* AsPS3 [P21/c], sheet, 4 layers: HSE06@PBE E_vac − E_CBM 3.63 eV
* NiAg₃ [P4/mmm]: PBEsol volume 15.0 Å^3/atom
* rutile-type silica(1 1 0), 11.8 Å film: HSE06@PBE E_vac − E_CBM 3.28 eV [experiment: SiO2 (phase not stated): electron affinity = 0.9 eV]
* HfZr₂SiO₈ [I4̄], neutral silicon-on-zirconium antisite defect (Si_Zr) (4-fold site), 24-atom cell: HSE06@PBE calculated largest energy gap near the Fermi level 6.143 eV, calculated energy gap between occupied and unoccupied states 6.143 eV
* FeSi-type osmium monosilicide(0 0 1), 7.1 Å film: HSEsol (remark: doubtful: the step to a band edge, which was taken from another method's bands, may not hold here) calculated electronic band gap 0.17 eV [experiment: bulk OsSi (cubic FeSi type, P213): band gap = 0.34 eV (300 K)]
* antiperovskite Y₃TlC [Pm3̄m], neutral yttrium-on-thallium antisite defect (Y_Tl), 40-atom cell, from the pure elements: SevenNet-0+D3(BJ) (machine-learned potential) E_f 1.83 eV
* Ag5O6I [R-3c], neutral O interstitial, 24-atom cell, from the pure elements: LDA (remark: doubtful: it includes the strain energy of another functional's geometry) E_f 0.43 eV
* Li₂TaNbO₆ [C2]: PW91 (remark: doubtful: it includes the strain energy of another functional's geometry) formation energy per atom -2.66 eV per atom